{"compound": "clean Ru(0001) surface", "system": "reaction Ru(chd)(CO)3 → C9H7O3Ru* + H* (by C-H scission; Ru(chd)(CO)3 = tricarbonyl(1,3-cyclohexadiene)ruthenium) at a full inhibitor layer of acetylacetone (enol) (bound by Hacac → C5H7O2* + ½ H2; 2.5 per nm²), A = 1.57 nm², P = 10 Pa", "method": "transition-state theory on optB88-vdW//r2SCAN+rVV10", "remark": "not checked against measurements; the inhibitors move aside, over an unknown barrier; with estimated vibrations", "log10 of the surface reaction rate constant relative to the adsorbed state, k in s⁻¹, T = 250 °C": -1.6}
{"compound": "amorphous HfO2 with 6.7 OH per nm²", "system": "reaction O-[C6H11]* + Hf(NMe2)4 → O-Hf(NMe2)3* + [C6H11]NMe2 (Hf(NMe2)4 = tetrakis(dimethylamido)hafnium) at a full inhibitor layer of 3-hexyne (bound by hexyne + H* → C6H11*; 2.5 per nm²), less one molecule per cell,, 1.19 nm² cell, gas at 10 Pa", "method": "transition-state theory on optB88-vdW//r2SCAN+rVV10", "remark": "not checked against measurements; an unconfirmed saddle; one patch of a glass that a learned potential made; with estimated vibrations", "log10 of the surface reaction rate constant relative to the adsorbed state, k in s⁻¹, T = 250 °C": -3.7}
{"compound": "amorphous Si₃N₄ with 4.3 NH₂ and 4.3 NH per 100 Å² of surface", "system": "reaction [C4H7O2]* + Ru(EtCp)2 → EtCp* + [C4H7O2]Ru(EtCp) (Ru(EtCp)2 = bis(ethylcyclopentadienyl)ruthenium) at a full inhibitor layer of butanoic acid (bound by nPrCOOH + NH2* → C4H7O2* + NH3; 4.3 per nm²), A = 1.16 nm², P = 10 Pa", "method": "transition-state theory on HSE06-D3(BJ)//r2SCAN+rVV10", "remark": "not checked against measurements; from a constrained structure, not a true saddle; its edge-sharing tetrahedra may be unusually reactive; one patch of a glass that a learned potential made; the slab has a lower form; with estimated vibrations", "log10 of the surface reaction rate constant relative to the adsorbed state, k in s⁻¹, T = 250 °C": -69.8}
{"compound": "amorphous SiO₂ with 4.1 OH per 100 Å² of surface", "system": "reaction O-H* + Ru(chd)(CO)3 → O-Ru(CO)3(chd·H)* (Ru(chd)(CO)3 = tricarbonyl(1,3-cyclohexadiene)ruthenium) at a full inhibitor layer of butylphosphonic acid (bound by BuPO3H2 + OH* → PC4H10O3* + H2O; 3.4 per nm²), A = 1.45 nm², P = 10 Pa", "method": "transition-state theory on rev-vdW-DF2//r2SCAN+rVV10", "remark": "not checked against measurements; from a constrained structure, not a true saddle; one patch of a glass that a learned potential made; the slab has a lower form; with estimated vibrations", "log10 of the surface reaction rate constant relative to the adsorbed state, k in s⁻¹, T = 250 °C": -37.7}
{"compound": "clean W(110) surface", "system": "reaction Mo(cht)(CO)3 → Mo(cht)(CO)2* + CO* (Mo(cht)(CO)3 = tricarbonyl(cycloheptatriene)molybdenum) at a full inhibitor layer of acetic acid (bound by AcOH → C2H3O2* + ½ H2; 7.4 per nm²), A = 1.48 nm², P = 10 Pa", "method": "transition-state theory on optB88-vdW//r2SCAN+rVV10", "remark": "not checked against measurements; from a constrained structure, not a true saddle; with estimated vibrations", "log10 of the surface reaction rate constant relative to the adsorbed state, k in s⁻¹, T = 250 °C": -51.7}
{"compound": "amorphous Al₂O₃ with 7.2 OH per 100 Å² of surface", "system": "reaction [C2H3O2]* + Ru(EtCp)2 → EtCp* + [C2H3O2]Ru(EtCp)* (Ru(EtCp)2 = bis(ethylcyclopentadienyl)ruthenium) at a full inhibitor layer of acetic acid (bound by AcOH + OH* → C2H3O2* + H2O; 5.4 per nm²), less one molecule per cell,, A = 1.11 nm², P = 10 Pa", "method": "transition-state theory on ωB97M-V//r2SCAN+rVV10", "remark": "not checked against measurements; from a constrained structure, not a true saddle; one patch of a glass that a learned potential made; the reference layer relaxed to a lower form; the slab has a lower form; with estimated vibrations", "log10 of the surface reaction rate constant relative to the adsorbed state, k in s⁻¹, T = 250 °C": -30.9}